Calculated properties

[GGA-PBEsol] PrNiB2 (Amm2) (remark: not the ground state): calculated energy gap = 0.00 eV
[r²SCAN] Hg1 Mg2 Te3 (No. 9): me* = 0.17 mₑ